Formula  Space group  Case  Method  Remark  Result  observed
SrCaHfAlO6  F-43m  -  DFT (PBE)  -  D_calc 5.764 g/cm^3; average nearest-neighbor distance 2.094 Å; lattice constant a 7.908 Å; average Al-site bond length (6 nearest neighbors) 1.898 Å  -
strontium lead hafnium oxide SrPbHf2O6  Pmm2  -  DFT (PBE)  -  D_calc 8.634 g/cm^3; average nearest-neighbor distance 2.168 Å; lattice constant a 4.141 Å; cell parameter along the b axis 8.300 Å; lattice parameter c 4.185 Å; average Hf-site bond length (5 nearest neighbors) 2.068 Å  -
In3B2As5  R3m  -  DFT (PBEsol)  -  D_calc 5.573 g/cm^3; average nearest-neighbor distance 2.328 Å; lattice constant a 3.925 Å; lattice parameter c 49.63 Å; average In-site bond length (4 nearest neighbors) 2.554 Å  -
Na2SnCPO7  P2_1/m  -  DFT (PBEsol)  -  D_calc 3.208 g/cm^3; average nearest-neighbor distance 1.638 Å; lattice constant a 5.307 Å; cell parameter along the b axis 6.772 Å; lattice parameter c 9.209 Å; conventional unit cell angle β 90.70 degrees  -
cadmium oxide  P6_3/mmc  -  PBE+D3(BJ)  -  D_calc 5.801 g/cm^3; average nearest-neighbor distance 2.116 Å; lattice constant a 3.665 Å; lattice parameter c 6.318 Å; shortest Cd–X distance (X any atom) 2.116 Å  CdO (cubic, Fm-3m): density 8150 kg/m³, or 8.15 g/cm³ (298 K)
FePtNi2  F-43m  -  DFT (PBEsol)  doubtful  D_calc 13.13 g/cm^3; average nearest-neighbor distance 2.473 Å; lattice constant a 5.711 Å; average Pt-site bond length (8 nearest neighbors) 2.473 Å  -
rock-salt HgSe  Fm-3m  -  DFT (PBEsol)  -  D_calc 10.15 g/cm^3; average nearest-neighbor distance 2.838 Å; lattice constant a 5.677 Å; average Hg-site bond length (6 nearest neighbors) 2.838 Å  HgSe (tiemannite, F-43m): density 8.239 g/cm³ (X-ray)
ordered Sn0.25Si0.75  P3m1  -  DFT (PBE)  -  D_calc 3.521 g/cm^3; average nearest-neighbor distance 2.436 Å; lattice constant a 4.052 Å; lattice parameter c 6.731 Å; average Sn-site bond length (4 nearest neighbors) 2.566 Å  -
Ta-Mo-Co compound Ta3Mo3Co7  R3m  -  DFT-LDA  -  D_calc 12.81 g/cm^3; average nearest-neighbor distance 2.438 Å; lattice constant a 4.706 Å; lattice parameter c 25.21 Å; mean distance between the Ta site and its first-shell neighbors 2.774 Å  -
copper bismuth vanadium oxide CuBiV2O7  C2  -  DFT (PBEsol)  -  D_calc 5.527 g/cm^3; average nearest-neighbor distance 1.785 Å; lattice constant a 6.873 Å; cell parameter along the b axis 8.696 Å; lattice parameter c 4.932 Å; conventional unit cell angle β 97.52 degrees  -
Mg4SnSe4Te  R3m  -  rev-vdW-DF2  -  D_calc 4.763 g/cm^3; average nearest-neighbor distance 2.797 Å; lattice constant a 3.998 Å; lattice parameter c 49.83 Å; average Mg-site bond length (3 nearest neighbors) 2.754 Å  -
NbPI  P-6m2  -  rev-vdW-DF2  -  D_calc 5.517 g/cm^3; average nearest-neighbor distance 2.649 Å; lattice constant a 3.715 Å; lattice parameter c 12.63 Å; average Nb-site bond length (6 nearest neighbors) 2.670 Å  -
Pt4GeSi  P-6m2  -  DFT (PBE)  -  D_calc 15.62 g/cm^3; average nearest-neighbor distance 2.548 Å; lattice constant a 4.157 Å; lattice parameter c 6.256 Å; mean distance between the Pt site and its first-shell neighbors 2.851 Å  -
Sb2Ba2CuO6  I4/mmm  -  DFT (PBE)  -  D_calc 6.122 g/cm^3; average nearest-neighbor distance 2.196 Å; lattice constant a 3.724 Å; lattice parameter c 26.51 Å; average Sb-site bond length (2 nearest neighbors) 2.289 Å  -
Ta-Cu compound TaCu  P-6m2  -  DFT-LDA  -  D_calc 13.97 g/cm^3; average nearest-neighbor distance 2.733 Å; lattice constant a 2.733 Å; lattice parameter c 4.494 Å; average Ta-site bond length (12 nearest neighbors) 2.739 Å  -
TaNbW2  C2/m  C2/m order with 44% unlike pairs  DFT (PBEsol)  -  D_calc 16.16 g/cm^3; average nearest-neighbor distance 2.758 Å; lattice constant a 5.579 Å; cell parameter along the b axis 9.053 Å; lattice parameter c 5.533 Å; conventional unit cell angle β 109.4 degrees  -
stannite-type Cu2ZnSiTe4  -  -  r2SCAN meta-GGA  -  D_calc 5.706 g/cm^3; average nearest-neighbor distance 2.570 Å; lattice constant a 5.978 Å; lattice parameter c 11.90 Å; average Zn-site bond length (4 nearest neighbors) 2.673 Å  density 5.77 g/cm³ (stannite, 300 K, X-ray), a = 5.98, c = 11.78 Å (tetragonal)
Y-V-Co-Ag compound YVCoAg  Amm2  -  DFT (PBE)  -  D_calc 6.550 g/cm^3; average nearest-neighbor distance 2.485 Å; lattice constant a 4.491 Å; cell parameter along the b axis 3.249 Å; lattice parameter c 10.66 Å; average Ag-site bond length (11 nearest neighbors) 2.880 Å  -
MoSSe  P-6m2  -  r2SCAN+D3(BJ)  -  D_calc 5.990 g/cm^3; average nearest-neighbor distance 2.463 Å; lattice constant a 3.232 Å; lattice parameter c 12.68 Å; average Mo-site bond length (6 nearest neighbors) 2.463 Å  -
Co-Fe compound Co3Fe  Pm-3m  -  DFT (PBEsol)  -  D_calc 9.111 g/cm^3; average nearest-neighbor distance 2.466 Å; lattice constant a 3.487 Å; average Co-site bond length (12 nearest neighbors) 2.466 Å  -
Al3N2P  P3m1  -  r2SCAN meta-GGA  -  D_calc 2.934 g/cm^3; average nearest-neighbor distance 1.982 Å; lattice constant a 3.305 Å; lattice parameter c 16.75 Å  -
TaMo3Se5Te3  Pm  -  PBE+D3(BJ)  -  D_calc 7.961 g/cm^3; average nearest-neighbor distance 2.586 Å; lattice constant a 5.878 Å; cell parameter along the b axis 3.388 Å; lattice parameter c 13.06 Å; conventional unit cell angle β 90.00 degrees  -
antimony trifluoride  Fm-3m  -  DFT (PBE)  -  D_calc 6.492 g/cm^3; average nearest-neighbor distance 2.458 Å; lattice constant a 5.676 Å; average Sb-site bond length (8 nearest neighbors) 2.458 Å  SbF3 (orthorhombic, Ama2): density 4.379 g/cm³ (294 K)
CeCu2Ge2  I4/mmm  -  DFT (PBEsol)  -  D_calc 8.103 g/cm^3; average nearest-neighbor distance 2.565 Å; lattice constant a 4.108 Å; lattice parameter c 10.02 Å; average Cu-site bond length (4 nearest neighbors) 2.417 Å  a = 4.172, c = 10.212 Å (CeAl2Ga2 type)
barium vanadium manganese oxide Ba3VMnO8  R3m  -  DFT (PBEsol)  -  D_calc 5.311 g/cm^3; average nearest-neighbor distance 1.922 Å; lattice constant a 5.722 Å; lattice parameter c 21.36 Å; mean distance between the Ba site and its first-shell neighbors 2.829 Å  -
WTa3N4  P-3m1  -  DFT-LDA  -  D_calc 15.73 g/cm^3; average nearest-neighbor distance 2.190 Å; lattice constant a 2.880 Å; lattice parameter c 11.51 Å; average Ta-site bond length (6 nearest neighbors) 2.199 Å  -
HfGeN2  P4/mmm  -  DFT (PBE)  -  D_calc 9.699 g/cm^3; average nearest-neighbor distance 2.276 Å; lattice constant a 3.219 Å; lattice parameter c 4.611 Å; average Ge-site bond length (6 nearest neighbors) 2.286 Å  -
ordered Hg0.5Zn0.5Se  P3m1  P3m1 order with 12% unlike pairs  r2SCAN meta-GGA  -  D_calc 6.750 g/cm^3; average nearest-neighbor distance 2.536 Å; lattice constant a 4.165 Å; lattice parameter c 27.77 Å  -
Pb2SeCTe5  P3m1  -  rev-vdW-DF2  -  D_calc 7.348 g/cm^3; average nearest-neighbor distance 2.895 Å; lattice constant a 4.157 Å; lattice parameter c 17.26 Å  -
ordered InP0.25As0.25Sb0.5  P1  -  DFT (PBE)  -  D_calc 5.234 g/cm^3; average nearest-neighbor distance 2.683 Å; lattice constant a 7.778 Å; cell parameter along the b axis 8.987 Å; lattice parameter c 8.993 Å; average In-site bond length (4 nearest neighbors) 2.755 Å  -
lead silicide PbSi9  C2  -  DFT (PBEsol)  -  D_calc 4.612 g/cm^3; average nearest-neighbor distance 2.506 Å; lattice constant a 8.890 Å; cell parameter along the b axis 6.989 Å; lattice parameter c 5.341 Å; conventional unit cell angle β 93.51 degrees  -
chromium gold oxide CrAuO2  R-3m  at 10 GPa  DFT (PBEsol)  -  D_calc 10.43 g/cm^3; average nearest-neighbor distance 1.975 Å; average Cr-site bond length (6 nearest neighbors) 1.950 Å  -